First-principles data

diamond-cubic Ge (Fd-3m), W on Ge's site, net spin 2 μB at charge 0 and 1 μB at charge -1; hybrid DFT (HSE06) (remark: the spin is unsure; such barriers missed their lab check, and real ones can be far lower); Marcus capture barrier (electron capture at charge 0): 0.00 eV; classical capture barrier from the configuration-coordinate curves (hole capture at charge -1): 2.36 eV; Marcus capture barrier (hole capture at charge -1): 1.87 eV
P substituted at the Ni position in non-crystalline Ni<sub>50</sub>Zr<sub>50</sub>, average over sites; PBEsol on r²SCAN geometries (remark: the same calculation in r2SCAN missed its lab check; a learned potential made the glass; only 2 sites gave a value; sites were chosen for an easy hop of the host's atom); activation energy of the vacancy hop relative to Ni's own (barrier difference less binding): 0.52 eV
[Ce(C<sub>4</sub>H<sub>4</sub>O<sub>4</sub>)(H<sub>2</sub>O)<sub>8</sub>]⁺ in aqueous solution, capped square antiprismatic, doublet, ligand bound by 1 carboxyl O; ligand, in any protonation state: succinate; ωB97M-V/SMD//B3LYP-D4 with 12 explicit outer waters; total intrinsic atomic orbital charge on the outer waters: 0.19 e
single adsorbed tungsten atom on (111)-oriented rhodium strained 3% in biaxial tension; transition-state theory on PBEsol (remark: not checked against measurements); rate per path of hopping in the easiest direction (25 °C): 28000 s⁻¹; rate per path of hopping in the easiest direction (100 °C): 1.1e+06 s⁻¹; rate per path of hopping in the easiest direction (250 °C): 7.7e+07 s⁻¹; rate per path of hopping in the easiest direction (400 °C): 8e+08 s⁻¹
hydroxyl-terminated hexagonal La<sub>2</sub>O<sub>3</sub>(0001) with a surface OH density of 10.0 nm⁻², surface O atom (bonded to H and 2 La, and to Hf of the adsorbate; 0.1 Å above the adsorbate-free surface's top heavy atom) beside intact adsorbed HfCl4, at a coverage of 0.83/nm²; r²SCAN ΔSCF on r²SCAN+rVV10 geometries (remark: its lab check passed, but had no case like this; one of several forms of this termination; the surface is metastable, as it has a lower form; the substrate's O line converged slowly; a bond of the surface opens; a little less sure, as it converged slowly); core-level O 1s binding-energy shift (relative to the substrate's own line): 3.01 eV; final-state (screening) part of the O 1s shift (relative to the substrate's own line): 1.25 eV
vanadium carbide (Fm-3m), bound O–vacancy pair, with the vacancy on the C site,, O in 6-fold V coordination; DFT (r2SCAN) (remark: not checked against measurements; run without spin, though r2SCAN would give the crystal moments); binding energy of interstitial O to the vacancy (positive if they attract, without zero-point energy): 3.07 eV; binding energy of interstitial O to the vacancy (positive if they attract, with zero-point energy): 3.07 eV
AlAs (F-43m), interstitial Cu at the As core of the 30° Shockley partial, Burgers vector 1/6⟨112⟩, line along ⟨110⟩, glide plane (111), core structure: glide set, with its core atoms paired along the line, one defect per 16.1 Å of line; DFT (r2SCAN); distance from Cu to its nearest atom (at the core, charge -1): 2.32 Å; Löwdin charge of Cu (at the core, charge -1): 0.67 e; distance of its best site from the core's centre (charge -1): 1.0 Å; excess Voronoi volume of its best site in the clean core (charge -1): 2.9 %
hydroxylated rutile SnO2(110), with 4.7 terminal OH and 4.7 bridging OH per nm², reaction O-H* + ZnMe2 → O-ZnMe* + CH4 (first ligand exchange), 1.29 nm² cell; transition-state theory on HSE06-D3(BJ)//r²SCAN+rVV10 (remark: r2SCAN+rVV10 missed its lab check on barriers; sensitive to the slab's thickness); log10 of the rate of crossing the barrier in s⁻¹ (from the gas at 1 Torr, per free site, 100 °C): 3.5; log10 of the rate of crossing the barrier in s⁻¹ (from the gas at 1 Torr, per free site, 200 °C): 3.0; log10 of the rate of crossing the barrier in s⁻¹ (from the gas at 1 Torr, per free site, 300 °C): 2.8; log10 of the rate of crossing the barrier in s⁻¹ (from the gas at 1 Torr, per free site, 400 °C): 2.6; log10 of the rate constant of crossing the barrier in s⁻¹ (from the adsorbed state, 100 °C): 8.5; log10 of the rate constant of crossing the barrier in s⁻¹ (from the adsorbed state, 200 °C): 9.3